Calculated properties

* Ca2Rh4InSn3 (P-4m2): DFT (r2SCAN) abs. cross section per particle volume (small sphere in water, 400–700 nm) 26 μm²/μm³, abs. cross section per particle volume (small sphere in water, 700–1350 nm) 5.2 μm²/μm³
* RhCuAgZn (F-43m): DFT (r2SCAN) abs. cross section per particle volume (small sphere in water, 400–700 nm) 19 μm²/μm³, abs. cross section per particle volume (small sphere in water, 700–1350 nm) 6.1 μm²/μm³
* Ba2NiRhSn4 (Amm2): DFT (r2SCAN) abs. cross section per particle volume (small sphere in water, 400–700 nm) 17 μm²/μm³, abs. cross section per particle volume (small sphere in water, 700–1350 nm) 9.5 μm²/μm³
* Ag2Au (Immm): DFT (r2SCAN) abs. cross section per particle volume (small sphere in water, 400–700 nm) 44 μm²/μm³, abs. cross section per particle volume (small sphere in water, 700–1350 nm) 0.84 μm²/μm³